Crystal  Symmetry  Case  Theory  Result
Cr3WTi2C6 (chromium tungsten titanium carbide)  C2/m, monoclinic  -  SevenNet-0 (machine-learned potential)  volume 9 Å3/atom
C4H5BrN2O  P-1  at 4 GPa  rVV10  calculated lowest direct bandgap 3.188 eV